Compound  Case  Functional  Remark  lg(r_net / s⁻¹) per site, competing pathways excluded, T = 150 °C  lg(r_net / s⁻¹) per site, competing pathways excluded, T = 250 °C  lg(r_net / s⁻¹) per site, competing pathways excluded, T = 350 °C  lg(r_net / s⁻¹) per site, competing pathways excluded, T = 450 °C
amorphous SiO2 dried to 1.4 free OH per nm², with strained Si atoms exposed  reaction HfCp(NMe2)3 → Hf(C5H5)(NMe2)2* + NMe2* (opening one of the surface's Si-O bonds; HfCp(NMe2)3 = (cyclopentadienyl)tris(dimethylamido)hafnium), A = 1.45 nm², P = 10 Pa  transition-state theory on HSE06-D3(BJ)//r2SCAN+rVV10  r2SCAN+rVV10 missed its lab check on sticking probabilities; a lower path may exist; an unconfirmed saddle; one patch of a glass that a learned potential made; the adsorbed molecule has a nearly broken bond; the slab has a lower form; with estimated vibrations  2.2  4.0  4.0  4.0